First-principles data

orthorhombic HfO₂ in No. 29, Si_Hf-Ti_Hf, charge -1, C1 symmetry, atom: the defect's Si, with 6 O as neighbours
functional: HSE06 at r²SCAN's lattice
Einstein frequency along the stiffest axis (all other atoms fixed, 96-site supercell, single k-point): 528 cm-1

reaction MoH2(EtCp)2* → MoH2(EtCp)* + (EtCp)* on Mo(110) precovered with 9.1 H per nm², surface cell area 1.75 nm²
functional: r²SCAN+rVV10//rev-vdW-DF2
remark: the same calculation in rev-vdW-DF2 missed its lab check on clean surfaces' barriers; only an estimate, as no saddle converged
energy of the activated complex relative to the reactant in the gas phase: -4.30 eV
transition-state energy relative to that on the clean surface, both referenced to the gas phase: 0.54 eV